DFT-PBEsol run on InGa2AlO6 in R3, -1% uniaxial strain along [11-20] finished: average electron effective mass = 0.25 mₑ
optB88-vdW run on Zr3VN in Cmcm finished: near-Fermi-level density of states (DOS, window half-width ≈ 0.2 eV) = 0.879 states/eV per atom, spin polarisation near the Fermi level = 3.67 %, highest spin moment of any atom = 1.746 μ_B
DFT (LDA) run on manganese selenophosphate, sheet finished: net magnetic moment μ = 0.36 μ_B/atom
PET-OMAD-S (machine-learned potential) run on PdPtSbAs in P3m1, no. 156 (remark: without LO-TO splitting) finished: top zone-centre optical mode = 199 cm^-1